Calculated properties

α-quartz SiO2 (space group P3221), Cu on Si's site, charge -1, spin 1, about C2 symmetry, nucleus: Si with 4 O at 1.60 to 1.62 Å, 5.91 Å from the atom with the most spin, mean of 2 alike; r²SCAN on HSE06 geometries (remark: the isotropic part lacks core polarization); isotropic hyperfine constant a(²⁹Si) -0.77 MHz; anisotropic HF interaction constant b for ²⁹Si (defined by A∥ = a + 2b) -0.16 MHz
diamond cubic Si (space group Fd-3m), Zn on Si's site, charge -1, spin 1/2, about Cs symmetry, nucleus: Si with 3 Si at 2.33 to 2.36 Å and 1 Zn at 2.36 Å, 3.87 Å from the atom with the most spin, mean of 2 alike; PBEsol on HSE06 geometries (remark: the isotropic part lacks core polarization); isotropic hyperfine constant a(²⁹Si) -9.92 MHz; anisotropic HF interaction constant b for ²⁹Si (defined by A∥ = a + 2b) -4.21 MHz
zinc-blende Si0.5Ge0.5, Si vacancy (VSi), an ordered alloy, charge -3, spin 1/2, about C2v symmetry, nucleus: Si with 4 Ge at 2.41 to 2.47 Å, 2.47 Å from the atom with the most spin, mean of 2 alike; DD-PBE0 on HSE06 geometries (remark: the isotropic part lacks core polarization); isotropic hyperfine constant a(²⁹Si) -47.0 MHz; anisotropic HF interaction constant b for ²⁹Si (defined by A∥ = a + 2b) -6.56 MHz
4H-carborundum (space group P6_3mc, no. 186), complex of C-site O and C-site O (OC–OC), 4H polytype, charge -1, spin 1/2, on the hexagonal site of C and the hexagonal site of C, about C1 symmetry, nucleus: Si with 1 O at 1.86 Å and 3 C at 1.92 to 1.94 Å, with the most spin; DFT-HSE06 (remark: the isotropic part lacks core polarization); isotropic hyperfine constant a(²⁹Si) -264 MHz; anisotropic HF interaction constant b for ²⁹Si (defined by A∥ = a + 2b) -24.5 MHz
β-trisilicon tetranitride, N-site Ge (GeN), charge 0, spin 1/2, on the N site with 3 Si at a mean 1.73 Å, about C3h symmetry, nucleus: Si with 3 N at 1.71 to 1.73 Å and 1 Ge at 2.14 Å, 2.14 Å from the atom with the most spin, mean of 3 alike; r²SCAN on HSE06 geometries (remark: this charge is never the stable one; the isotropic part lacks core polarization); isotropic hyperfine constant a(²⁹Si) 33.7 MHz; anisotropic HF interaction constant b for ²⁹Si (defined by A∥ = a + 2b) 1.95 MHz